CsRb4AuSn4 (space group I-4), temperature: 300, doping: 20; r²SCAN; p-type Fermi surface complexity factor N_v*K* at 10²⁰ cm⁻³ and 300 K 2.6; p-type PF_max (300 K, τ = 10 fs) 12.4 μW/(cm K²); peak thermoelectric power factor (PF) for holes along the most favourable axis at 300 K with a constant relaxation time of 10 fs 34.6 μW/(cm K²); best-to-worst-axis S²σ ratio at 300 K, at the hole concentration that maximizes the best-axis S²σ 25.3
Ni2AlSi (space group Pmc21); GGA-PBE; shear modulus G 59.9 GPa; Young's modulus 158 GPa
titanium tribromide (space group Pm-3m); rev-vdW-DF2; maximum local moment m_max 0.84 μB; μ_0M 0.09 T; absolute value of the spin polarization at E_F 97 %; E(lowest non-FM order) − E(FM) 11 meV per magnetic atom
Ru2TiSi (space group Fm-3m); the RPA on formation and cohesion (on PBEsol's orbitals); cohesive energy E_coh from ACFDT-RPA 6.31 eV per atom
KFeCl4 (space group Pm); r2SCAN+U+rVV10; maximum local moment m_max 3.89 μB; μ_0M 0.00 T; E(lowest non-FM order) − E(FM) -4 meV per magnetic atom
Lu2TaIr5Si2 (space group P4/mbm); GGA-PBE; V/N 16.4 Å³ per atom
Mn6Fe3Se10 (space group P2); r²SCAN (remark: the magnetic order is undecided); maximum local moment m_max 4.04 μB; μ_0M 0.00 T; E(lowest non-FM order) − E(FM) -347 meV per magnetic atom
SrSn(PO4)2 (space group C2/c); HSE; formation energy per atom -2.47 eV per atom